Simulation summary

Calculations on Y7TaIr6Au2 (space group Imm2) (far pair) with HISS yield a density of states within about 0.4 eV of the Fermi level of 0.420 states/eV per atom.

With r²SCAN, we obtain for ordered CdSe0.375Te0.625 (space group P3m1, no. 156) a computed widest gap near the Fermi level of 0.687 eV and a computed gap between filled and empty levels of 0.687 eV.

With GAM, we obtain for a neutral germanium vacancy in PdNi3GeSi3 (space group Pm, no. 6) (32-atom simulation cell, with respect to the elemental phases) (remark: doubtful: it includes the strain energy of another functional's geometry) a defect formation energy of 1.62 eV.

Calculations on a hafnium dopant on a titanium site (14-fold site) in Ti-Mo-Bi compound Ti5MoBi2 (space group I4/mmm, no. 139) (1-in-20 replacement) with r²SCAN+SOC yield a density of states within about 0.4 eV of the Fermi level of 0.859 states/eV per atom.